Calculated properties

DFT-r2SCAN gives SmCo2P2 (I4/mmm) (remark: 4f moments left out; the magnetic order is undecided) a largest atom-resolved magnetic moment of 0.88 Bohr magnetons, a μ$_{0M}$ of 0.27 T, a Fermi-level spin polarization magnitude of 2 % and an energy advantage of parallel spin alignment over the best alternative arrangement of 0.0 meV per magnetic atom.
DFT-HSE06 predicts that Ag2HgSiSeS3 (Cm) has a heat of formation of -0.41 eV per atom.